Simulation summary

Ni3Al in Pm-3m, P interstitial defect, most stable site, P next to 6 Ni, P taken from P2 gas / r2SCAN+rVV10 on rescaled r2SCAN geometries (remark: not checked against measurements; run without spin, though r2SCAN would give the crystal moments) / dissolution energy neglecting zero-point vibrations -0.65 eV / dissolution energy with r2SCAN zero-point correction -0.58 eV
TiC in Fm-3m, Ta on Ti's site / RPBE on r2SCAN geometries (remark: not checked against measurements) / defect formation energy of dissolved Ta, chemical potentials fixed by bulk Ta and bulk Ti -0.15 eV
amorphous ZrSiO4 network, one H2O molecule, at one cell's lowest site, centred 2.35 Å from the nearest atom of the undisturbed glass, closest contact H to O 1.55 Å / PBE0-D3(BJ) on r2SCAN+rVV10 geometries (remark: not checked against measurements; a learned potential made the glass; for the intact gas, which may also react with the glass) / incorporation energy relative to the isolated gas species (negative if bound) -1.29 eV
amorphous La2Si2O7 network, one N2 molecule, at one cell's lowest site, centred 2.59 Å from the nearest atom of the undisturbed glass, closest contact N to O 2.62 Å / PBE0-D3(BJ) on r2SCAN+rVV10 geometries (remark: not checked against measurements; a learned potential made the glass; a lower site may be missing) / incorporation energy relative to the isolated gas species (negative if bound) 0.13 eV